| Formula | Space group | System | Functional | Remark | Defect formation energy [eV] |
|---|---|---|---|---|---|
| Cs₂Ge₂Br₃I₃ | No. 8 | neutral Br vacancy (V_Br) (next to 1 Ge), 30-atom cell, μ_i = μ_i(pure element) | GGA-PBEsol | - | 2.76 |
| Ga₂In₂Se₃Te | No. 156 | neutral antisite Te on the Se sublattice (Te_Se) (site 3 of 3), 32-atom cell, μ_i = μ_i(pure element) | PBE+D3(BJ) | - | 0.40 |
| B₃N₂P | No. 156 | neutral P vacancy (V_P), 24-atom cell, μ_i = μ_i(pure element) | r2SCAN+rVV10 | doubtful: it includes the strain energy of another functional's geometry | 2.55 |
| zinc-blende AlAs | No. 216 | neutral antisite As on the Al sublattice (As_Al), supercell size: 54 atoms, chemical potential limit: As-rich | PBE+D3 | doubtful: it includes the strain energy of another functional's geometry | 1.11 |
| SnNbS₂Se₂ | No. 156 | neutral antisite Sn on the Se sublattice (Sn_Se) (next to 3 Nb), 24-atom cell, μ_i = μ_i(pure element) | PBE+D3(BJ) | - | 1.44 |
| GaInTe₂ | No. 166 | neutral In vacancy (V_In), 28-atom cell, μ_i = μ_i(pure element) | PW91 | doubtful: it includes the strain energy of another functional's geometry | 0.29 |
| antifluorite Mg₂Ge | - | neutral Ge vacancy (V_Ge), supercell size: 24 atoms, chemical potential limit: Mg-rich | vdW-DF-C09 | doubtful | 1.61 |
| VSiC₂ | No. 156 | neutral Si vacancy (Vac_Si) (site 2 of 2), 32-atom cell, μ_i = μ_i(pure element) | GGA-PBE | doubtful: it includes the strain energy of another functional's geometry | 5.53 |
| Mn₃MgLi₂O₈ | No. 166 | neutral interstitial F (Fᵢ), 28-atom cell, μ_i = μ_i(pure element) | r2SCAN+rVV10 | doubtful: it includes the strain energy of another functional's geometry | 0.54 |
| Sb2STe2 | - | neutral Sb vacancy (3-fold site) in a sheet, 35-atom cell, from the pure elements | GGA-PBE | doubtful: it includes the strain energy of another functional's geometry | 1.20 |
| Al₅Cu₂AgIr₂ | No. 8 | neutral Cu vacancy (V_Cu) (10-fold site), 30-atom cell, μ_i = μ_i(pure element) | PET-OMAD-S (machine-learned potential) | - | 1.19 |
| gamma-MgH2 | Pbcn | neutral H vacancy, 24-atom cell, H-rich | GGA-PBEsol | doubtful: it includes the strain energy of another functional's geometry | 1.57 |
| 1T-SnSSe | - | neutral antisite S on the Sn sublattice (S_Sn), referenced to the elemental phases, 27 atoms per supercell, biaxial ε_∥ = +0.8% in (0001) | PET-OMat-S+D3(BJ) (machine-learned potential) | - | 2.25 |
| AlInSb₂ | No. 160 | neutral antisite Al on the In sublattice (Al_In), 28-atom cell, μ_i = μ_i(pure element) | GGA-PBE | doubtful: it includes the strain energy of another functional's geometry | -0.35 |
| BiSbTe₂ | No. 156 | neutral Bi vacancy (V_Bi) (site 2 of 3), 36-atom cell, μ_i = μ_i(pure element) | PBE+D3(BJ) | doubtful | 1.84 |
| Ga₂CaS₄ | No. 66 | neutral interstitial F (Fᵢ), 28-atom cell, μ_i = μ_i(pure element) | SevenNet-0 (machine-learned potential) | - | -1.68 |
| δ-Pd2Al3 | P-3m1 | neutral O interstitial, 30-atom cell, Pd-rich | MACE-MPA-0 (machine-learned potential) | - | -1.83 |
| cubic TiSrO₃ | No. 221 | neutral O self-interstitial (Oᵢ), 40-atom cell, μ_i = μ_i(pure element) | r²SCAN | doubtful: it includes the strain energy of another functional's geometry | 4.36 |
| W₄Se₇Te | No. 156 | neutral W vacancy (V_W) (site 3 of 4), 36-atom cell, μ_i = μ_i(pure element) | r2SCAN+rVV10 | - | 5.06 |
| NaBH₈O₇ | No. 2 | neutral H vacancy (V_H) (site 2 of 8), 34-atom cell, μ_i = μ_i(pure element) | LDA | doubtful: it includes the strain energy of another functional's geometry | 3.48 |
| ThRu2B2 | Fddd | neutral Th vacancy, 30-atom cell, from the pure elements | SevenNet-0 (machine-learned potential) | - | 3.52 |
| H4PF | P63mc | neutral H vacancy (next to 1 P), 36-atom cell, from the pure elements | SevenNet-l3i5 (machine-learned potential) | - | 0.95 |
| Pb₂SSe | No. 129 | neutral S vacancy (V_S), 32-atom cell, μ_i = μ_i(pure element) | LDA | doubtful: it includes the strain energy of another functional's geometry | 2.67 |
| TaScB₄ | No. 47 | neutral Sc vacancy (V_Sc), biaxial strain: -1.5%, strain plane: (001) ({10-10} in the hexagonal basis), cell size: 24 atoms, reference: pure elements | GGA-PBEsol | doubtful: it includes the strain energy of another functional's geometry | 5.09 |